Computed values

With HISS, we obtain for a Si dangling bond (backed by three Si, a centre of the Pb family) near the interface of Si(110) surface covered with SiO2 (0.7 Å into the Si from interface 2, total charge 0, reaction: Si• + H2O → Si-OH + H) (remark: one path at one site in one model; the bonds that change differ from those named; the released atom ends up bonded, not free; the products have a lower arrangement; not checked against measurements) an energy of the final state with respect to the neutral dangling bond plus free H2O of 0.75 eV.